1. isolated neutral Br–Tl atom pair, vs. Ecm, classical scattering on the repulsive part of V(r), lowest state found: scalar-relativistic Hartree-Fock (remark: not checked against measurements) momentum-transfer cross section (at 100 eV) 5.29 Å², momentum-transfer cross section (at 300 eV) 3.39 Å², momentum-transfer cross section (at 1000 eV) 1.94 Å², momentum-transfer cross section (at 3000 eV) 1.06 Å²
2. isolated neutral Kr–Ag atom pair, vs. Ecm, classical scattering on the repulsive part of V(r), lowest state found: scalar-relativistic Hartree-Fock (remark: not checked against measurements) momentum-transfer cross section (at 100 eV) 4.80 Å², momentum-transfer cross section (at 300 eV) 3.06 Å², momentum-transfer cross section (at 1000 eV) 1.72 Å², momentum-transfer cross section (at 3000 eV) 0.895 Å²
3. an isolated pair of neutral H and La atoms, lowest electronic state found, classical scattering by the repulsive part of the potential, by centre-of-mass energy: scalar-relativistic MP2 (remark: not checked against measurements; less sure, as one determinant describes the pair poorly) momentum-transfer cross section (at 3000 eV) 0.0738 Å²
4. an isolated pair of neutral Kr and I atoms, lowest electronic state found, classical scattering by the repulsive part of the potential, by centre-of-mass energy: scalar-relativistic ωB97M-V (remark: not checked against measurements) momentum-transfer cross section (at 100 eV) 5.69 Å², momentum-transfer cross section (at 300 eV) 3.43 Å², momentum-transfer cross section (at 1000 eV) 1.85 Å², momentum-transfer cross section (at 3000 eV) 0.964 Å²
5. an isolated pair of neutral Be and Ni atoms, lowest electronic state found, classical scattering by the repulsive part of the potential, by centre-of-mass energy: scalar-relativistic LDA (remark: not checked against measurements) momentum-transfer cross section (at 100 eV) 1.59 Å², momentum-transfer cross section (at 300 eV) 0.881 Å², momentum-transfer cross section (at 1000 eV) 0.374 Å², momentum-transfer cross section (at 3000 eV) 0.149 Å²
6. an isolated pair of neutral V and Zn atoms, lowest electronic state found, classical scattering by the repulsive part of the potential, by centre-of-mass energy: scalar-relativistic r2SCAN (remark: not checked against measurements) momentum-transfer cross section (at 100 eV) 3.44 Å², momentum-transfer cross section (at 300 eV) 2.05 Å², momentum-transfer cross section (at 1000 eV) 1.06 Å², momentum-transfer cross section (at 3000 eV) 0.554 Å²
7. isolated neutral P–S atom pair, vs. Ecm, classical scattering on the repulsive part of V(r), lowest state found: scalar-relativistic CCSD(T) (remark: not checked against measurements) momentum-transfer cross section (at 100 eV) 3.13 Å², momentum-transfer cross section (at 300 eV) 1.68 Å², momentum-transfer cross section (at 1000 eV) 0.749 Å², momentum-transfer cross section (at 3000 eV) 0.313 Å²
8. an isolated pair of neutral S and In atoms, lowest electronic state found, classical scattering by the repulsive part of the potential, by centre-of-mass energy: scalar-relativistic Hartree-Fock (remark: not checked against measurements; the basis may hold a barely bound electron too tightly) momentum-transfer cross section (at 3000 eV) 0.624 Å²
9. an isolated pair of neutral Ca and Lu atoms, lowest electronic state found, classical scattering by the repulsive part of the potential, by centre-of-mass energy: scalar-relativistic PBE0 (remark: not checked against measurements) momentum-transfer cross section (at 100 eV) 4.27 Å², momentum-transfer cross section (at 300 eV) 2.60 Å², momentum-transfer cross section (at 1000 eV) 1.41 Å², momentum-transfer cross section (at 3000 eV) 0.739 Å²
10. isolated neutral F–Tc atom pair, vs. Ecm, classical scattering on the repulsive part of V(r), lowest state found: scalar-relativistic r2SCAN (remark: not checked against measurements) momentum-transfer cross section (at 100 eV) 2.67 Å², momentum-transfer cross section (at 300 eV) 1.63 Å², momentum-transfer cross section (at 1000 eV) 0.855 Å², momentum-transfer cross section (at 3000 eV) 0.393 Å²
11. isolated neutral Mg–Ar atom pair, vs. Ecm, classical scattering on the repulsive part of V(r), lowest state found: scalar-relativistic Hartree-Fock (remark: not checked against measurements) momentum-transfer cross section (at 100 eV) 3.15 Å², momentum-transfer cross section (at 300 eV) 1.58 Å², momentum-transfer cross section (at 1000 eV) 0.709 Å², momentum-transfer cross section (at 3000 eV) 0.288 Å²
12. isolated neutral C–Xe atom pair, vs. Ecm, classical scattering on the repulsive part of V(r), lowest state found: scalar-relativistic CCSD(T) (remark: not checked against measurements) momentum-transfer cross section (at 100 eV) 3.20 Å², momentum-transfer cross section (at 300 eV) 1.77 Å², momentum-transfer cross section (at 1000 eV) 0.815 Å², momentum-transfer cross section (at 3000 eV) 0.349 Å²
13. isolated neutral P–Ag atom pair, vs. Ecm, classical scattering on the repulsive part of V(r), lowest state found: scalar-relativistic LDA (remark: not checked against measurements) momentum-transfer cross section (at 100 eV) 3.66 Å², momentum-transfer cross section (at 300 eV) 2.31 Å², momentum-transfer cross section (at 1000 eV) 1.20 Å², momentum-transfer cross section (at 3000 eV) 0.581 Å²
14. isolated neutral B–Kr atom pair, vs. Ecm, classical scattering on the repulsive part of V(r), lowest state found: scalar-relativistic ωB97M-V (remark: not checked against measurements) momentum-transfer cross section (at 100 eV) 2.53 Å², momentum-transfer cross section (at 300 eV) 1.32 Å², momentum-transfer cross section (at 1000 eV) 0.569 Å², momentum-transfer cross section (at 3000 eV) 0.229 Å²
15. isolated neutral Sn–Lu atom pair, vs. Ecm, classical scattering on the repulsive part of V(r), lowest state found: scalar-relativistic r2SCAN (remark: not checked against measurements) momentum-transfer cross section (at 100 eV) 5.49 Å², momentum-transfer cross section (at 300 eV) 3.51 Å², momentum-transfer cross section (at 1000 eV) 2.01 Å², momentum-transfer cross section (at 3000 eV) 1.13 Å²
16. isolated neutral B–Cl atom pair, vs. Ecm, classical scattering on the repulsive part of V(r), lowest state found: scalar-relativistic PBE0 (remark: not checked against measurements) momentum-transfer cross section (at 100 eV) 1.96 Å², momentum-transfer cross section (at 300 eV) 0.959 Å², momentum-transfer cross section (at 1000 eV) 0.378 Å², momentum-transfer cross section (at 3000 eV) 0.137 Å²